DFT results

Q: What does r2SCAN+rVV10 give for a two-dimensional crystal of MoReS4 (No. 12) (2-layer slab)?
A: The work function φ is 4.53 eV.